First-principles data

anatase TiO2:Be,Ta (1 Be and 2 Ta at Ti sites, 8-formula-unit cell), lowest arrangement found, stress-free, space group P1 | r2SCAN+rVV10 (remark: not checked against measurements) | mean tantalum–ligand distance: 1.966 Å | shortest bond distance involving tantalum: 1.860 Å | Ta-site ECoN: 5.8 | maximum displacement of tantalum atoms from their ideal sites: 0.12 Å | mean titanium–ligand distance: 1.946 Å | shortest bond distance involving titanium: 1.839 Å
perovskite SrTiO3 with 1 Sc_Ti and 1 Ta_Ti substitutions in 4 formula units, lowest arrangement found, stress-free, space group P1 | r2SCAN+rVV10 (remark: not checked against measurements; its symmetry isn't settled) | mean tantalum–ligand distance: 1.977 Å | shortest bond distance involving tantalum: 1.959 Å | Ta-site ECoN: 6 | maximum displacement of tantalum atoms from their ideal sites: 0.02 Å | maximum displacement of oxygen atoms from their ideal sites: 0.44 Å
anatase TiO2:Mg,Ta (1 Mg and 2 Ta at Ti sites, 8-formula-unit cell), lowest arrangement found, stress-free, space group Cm | r2SCAN+rVV10 (remark: not checked against measurements) | mean tantalum–ligand distance: 1.970 Å | Ta-site ECoN: 5.9 | mean titanium–ligand distance: 1.948 Å | Ti-site ECoN: 5.9 | mean magnesium–ligand distance: 2.037 Å | Mg-site ECoN: 5.8
α-PbO2-type TiO2 with 1 Zn for Ti and 2 Ta for Ti in 8 formula units, lowest arrangement found, stress-free, space group C2 | r2SCAN+rVV10 (remark: not checked against measurements; the α-PbO2-type cell's phonons weren't tested) | mean tantalum–ligand distance: 1.973 Å | Ta-site ECoN: 5.7 | mean titanium–ligand distance: 1.938 Å | Ti-site ECoN: 5.4 | mean zinc–ligand distance: 2.060 Å | Zn-site ECoN: 5.5